Computed values

Q: What does r2SCAN give for GdOs$_{3}$B$_{2}$ (P6/mmm, hexagonal)?
A: The site magnetic moment (max.) is 7.08 Bohr magnetons, the μ_0M_s is 0.97 T, the magnitude of the spin polarisation P at the Fermi energy is 5 % and the energy by which FM order is favored over the best competing order is 22 meV per magnetic atom.

Task: estimate the r2SCAN+rVV10 result for LaCo$_{2}$As$_{3}$ (Pbcm, orthorhombic).
Answer: cell volume per atom 17.3 Å3/atom

Task: estimate the r2SCAN result for Cr$_{4}$Co$_{4}$Ga$_{3}$ (I4/mmm, tetragonal).
Answer: B$_{0}$ 159 GPa

Task: estimate the r2SCAN+rVV10 result for Ga$_{2}$C$_{4}$N$_{4}$(N$_{2}$)(CN$_{2}$)$_{2}$ (Cmcm, orthorhombic).
Answer: crystal density 2.69 g cm⁻³, energy above the convex hull of competing phases 166 meV atom⁻¹, E$_{coh}$ per atom 5.58 eV/atom and D(E$_{F}$) 0.07 per eV per atom

Task: estimate the r2SCAN+U result for La$_{2}$MgNiO$_{5}$ (I4/mmm, tetragonal).
Answer: E$_{f}$ -2.98 eV/atom

Task: estimate the r2SCAN result for the (112) surface plane of Na$_{2}$BeSiO$_{4}$ (I$\bar{4}$, tetragonal).
Answer: surface energy γ 0.88 J/m^2

Q: What does r2SCAN give for the (311) surface plane of NaBaOsReO$_{6}$ (F$\bar{4}$3m, cubic)?
A: The surface energy γ is 1.27 J/m^2.

Q: What does r2SCAN+rVV10 give for InGa$_{3}$S$_{6}$ (Pc, monoclinic)?
A: The theoretical bandgap energy is 2.24 eV.